{"formula": "Cs3 Rb1 S2", "sg": "P4̄m2, no. 115", "case": "at 0.5 GPa", "xc": "DFT (LDA)", "lowest optical phonon at the zone centre (negative if imaginary) [cm⁻¹]": 42.20}
{"formula": "Co2 Lu2 Mn1", "sg": "Immm, no. 71", "case": "on the lattice of Y2MnCo2", "xc": "MACE-MPA-0 (machine-learned potential)", "lowest optical phonon at the zone centre (negative if imaginary) [cm⁻¹]": 82.49}
{"formula": "Hf1 La1 Ni2", "sg": "Amm2, no. 38", "xc": "MACE-MPA-0 (machine-learned potential)", "lowest optical phonon at the zone centre (negative if imaginary) [cm⁻¹]": 76.58}
{"formula": "Au2 Cu1 Hf1", "sg": "P4/mmm, no. 123", "xc": "PET-OMat-S (machine-learned potential)", "lowest optical phonon at the zone centre (negative if imaginary) [cm⁻¹]": 73.63}
{"formula": "Cs1 F4 Tl1 Zn1", "sg": "I4mm, no. 107", "xc": "DFT (r2SCAN)", "lowest optical phonon at the zone centre (negative if imaginary) [cm⁻¹]": 36.41, "mean electronic relative permittivity": 2.776, "long-wavelength refractive index (mean over directions)": 1.666, "birefringence (extraordinary less ordinary index)": -0.039}
{"formula": "Sc2Pd3Sn2", "sg": "R3m", "xc": "PET-OMAD-S (machine-learned potential)", "lowest optical phonon at the zone centre (negative if imaginary) [cm⁻¹]": 70.97}
{"formula": "NBrCl", "sg": "P-1", "case": "+1.6% biaxial strain in the (100) plane", "xc": "r2SCAN+D3(BJ)", "lowest optical phonon at the zone centre (negative if imaginary) [cm⁻¹]": 28.64}
{"formula": "C1 Ge3 Pb4", "sg": "P3m1, no. 156", "xc": "PET-OMAD-S (machine-learned potential)", "lowest optical phonon at the zone centre (negative if imaginary) [cm⁻¹]": -46.74}